Calculated properties

Calculations on Ni13OsO14 in R-3 with r2SCAN+U yield a bulk modulus of 215 GPa.
With r2SCAN+rVV10, we obtain for Ba2Ni in C2/m an energy of formation of 0.04 eV/atom.
Calculations on Sr5O4Te in Cmcm with G0W0 with the Bethe-Salpeter equation (from r2SCAN) yield a theoretical optical gap by G0W0 and the Bethe-Salpeter equation of 3.22 eV, an energy of the lowest direct exciton by G0W0 and the Bethe-Salpeter equation of 3.26 eV and a theoretical binding energy of the exciton that the optical gap counts of 0.35 eV.
Calculations on Ca3MgTe4 in I4/mmm with DFT-r2SCAN yield a bulk modulus of 42 GPa.
Calculations on Pb2Sc4HfO12 in P1 with DFT-r2SCAN yield an energy of formation of -2.90 eV/atom.
With DFT-r2SCAN, we obtain for BaCuGe in Pnma a theoretical band gap of 0.00 eV.
With r2SCAN+rVV10, we obtain for SbB3O6 in P2_12_12_1 a volume of 13.2 Å³/atom.
With r2SCAN+rVV10, we obtain for Zn26SnTe27 in F-43m (no spin) an energy of formation of -0.49 eV/atom.
With DFT-PBEsol, we obtain for Pt4Ge2SiB in P2_1 an energy of formation of -0.45 eV/atom.
Calculations on CdZnIn4Se4S4 in F-43m with DFT-r2SCAN yield a bulk modulus of 68 GPa.
With a learned potential, on a structure that the potential relaxed and DFT didn't, we obtain for Y2Sc6Ge2S7 in P-31m a volume by a learned potential, on a structure that it relaxed and DFT didn't of 20.17 Å³ per atom, a formation energy by a learned potential, on a structure that it relaxed and DFT didn't of -1.915 eV per atom and an energy above rivals by a learned potential, on a structure that it relaxed and DFT didn't of 9 meV per atom.
Calculations on Ca3Te2Se in P6_3/mmc with r2SCAN+rVV10 yield a bulk modulus of 45 GPa.
With r2SCAN+rVV10, we obtain for LiSc2Te4 in R-3m a net moment of 0.00 μB/atom.
With r2SCAN+U, we obtain for W2SiO6 in P21/c a density of 7.95 g/cm³ and an energy above competing phases of 111 meV/atom.
With r2SCAN+rVV10, we obtain for Sr2BiInS5(113) surface in Cmc2_1 a surface energy of 0.70 J/m2.
With r2SCAN+rVV10, we obtain for 2H-LiNbS2 a bulk modulus of 90 GPa.
Calculations on Ti9Au2Si2C6 in R-3m with DFT-r2SCAN yield a net moment of 0.00 μB/atom.
With r2SCAN+rVV10, we obtain for HfTiMoO7 in P21/m a volume of 11.6 Å³/atom.
Calculations on Sr5As2Te2 in Cmcm with r2SCAN+rVV10 yield a density of 4.27 g/cm³, an energy above competing phases of 67 meV/atom and a cohesive energy of 3.92 eV/atom.
With DFT-HSE06, we obtain for LuCuO2 in R-3m a net moment of 0.00 μB/atom.
With PBE0, we obtain for Ba23Sr6NiO30 in P1 (remark: the magnetic order is undecided) a largest atomic moment of 1.56 μB and a magnetisation of 0.02 T.
With DFT-r2SCAN, we obtain for ZnAl12 in R-3 a shear modulus of 41 GPa and a Young's modulus of 108 GPa.
With r2SCAN+rVV10, we obtain for In9Se8 in R-3m a density of 5.17 g/cm³, an energy above competing phases of 79 meV/atom, a cohesive energy of 3.21 eV/atom and a states at Fermi level of 0.23 per eV per atom.
Calculations on ZnInSbTe in Pmn2_1 with G0W0 with spin-orbit coupling yield a theoretical band gap of 0.95 eV.
With DFT-r2SCAN, we obtain for In8Ga3N11 in P2_1 an energy above competing phases of 17 meV/atom.
With DFT-r2SCAN, we obtain for Rb4BaLa2ThO8 in Cmce an energy of formation of -2.79 eV/atom.
Calculations on Li2PbMgSn2O8 in P4_32_12 with DFT-HSE06 yield a theoretical least direct gap of 3.48 eV.
With DFT-r2SCAN, we obtain for SrSF in Cmce an elongation of the equilibrium shape of 1.01, a flatness of the equilibrium shape of 1.11, a share of the equilibrium shape on its main form of face of 63 %, a mean surface energy of the equilibrium shape of 0.56 J/m², a formation energy of a 5 nm particle of -2.845 eV per atom and a sphericity of the equilibrium shape of 0.93.
With DFT-HSE06, we obtain for LaRhSe3 in Pnma a theoretical band gap of 0.72 eV.
With DFT-HSE06, we obtain for GaIr(BO3)2 in R-3 a theoretical band gap of 4.35 eV.
With DFT-HSE06, we obtain for Ti3Te2O12 in P312 a theoretical least direct gap of 3.75 eV and a theoretical band gap with spin-orbit coupling of 3.72 eV.
Calculations on Li8Ge2TeSe7 in Pm with DFT-HSE06 yield a theoretical band gap of 2.67 eV.